Calculated properties

demicheleite-(Cl) (BiSCl), under biaxial strain of +0.5% in the (001) plane
functional: DFT (LDA)
mean electron mass: 0.38 m_e

HfPtS4 (space group P2/m), +0.75% biaxial strain in the (100) plane
functional: SevenNet-0+D3(BJ) (machine-learned potential)
energy relative to the unstrained cell: 0.816 meV/atom
mean in-plane stress, positive in tension: 0.918 GPa

zinc-blende ZnS (space group #216), +2% (111) biaxial strain, out-of-plane dimension fixed
functional: DFT-HSE06
computed band gap: 2.68 eV
experimental value: unstrained ZnS (sphalerite, F-43m): band gap 3.6 eV

Cs2PdF6 (space group #225), uniaxial strain ∥ [111]: +1%
functional: DFT-r2SCAN
mean electron mass: 3.29 m_e

Mg6S5Se (space group #156)
functional: HSE06@PBE
computed smallest direct gap: 3.716 eV

CrFeRh4Ge2 (space group R-3m)
functional: DFT-PBEsol
computed band gap: 0.00 eV

Ge3Sn3N8 (space group Pm)
functional: DFT-PBE
mean electron mass: 0.15 m_e

HfZrS4 (space group #10), +2% (100) biaxial strain, out-of-plane dimension fixed
functional: PBE+D3(BJ)
computed smallest direct gap: 0.980 eV